Simulation summary

- HPbOI, P atom occupying an O lattice site (P_O) in a sheet, 25% P doping: TASK (remark: doubtful) work function φ 4.63 eV
- Pt2Ir, (10-10)-oriented slab, film thickness ~12 Å, {211}-oriented with respect to the parent cubic axes, Ag in place of the outermost Pt: PBEsol work function φ 4.87 eV
- orthorhombic iridium sesquisulfide(010) slab (Pbcn), 6.0 Å slab: r2SCAN (remark: doubtful) work function φ 5.41 eV
- B19 AuTi martensite(100) slab, 4.6 Å slab: HSE12s (remark: doubtful: the cells may be in different spin or electronic states, so their differences needn't come from the stated change) work function φ 4.07 eV
- tetragonal Zn2PdTa(110) slab (P4/mmm), 8.1 Å slab: PBEsol work function φ 4.56 eV
- tetragonal AuPd2Fe(110) slab (P4/mmm), 5.9 Å slab: HSE12s (remark: doubtful) work function φ 4.66 eV
- PdPtZrSc, (110)-oriented slab, ~9 Å thick, outermost Pd replaced by Ag: LDA work function φ 3.47 eV
- Cr2W6V3, (110)-oriented slab, about 8 Å thick, orientation given in the ordered crystal's axes, with molybdenum in place of the outermost chromium: r2SCAN work function φ 4.55 eV
- trigonal La3GeS2(11-20) slab (P-3m1), 10.6 Å slab: r²SCAN+SOC work function φ 2.79 eV
- Pd6ZnIn5 (C2/m), (010) surface, 6.8 Å film: HISS (remark: doubtful: the k-mesh, or the interpolation on it, may be too coarse) work function φ 4.48 eV
- tetragonal Sn2Rh(101) slab (I4/mcm), 4.2 Å slab: LDA work function φ 4.56 eV
- YNi2CuGa4 (R-3m), (11-20) surface, 4.1 Å film: r²SCAN+rVV10 work function φ 4.40 eV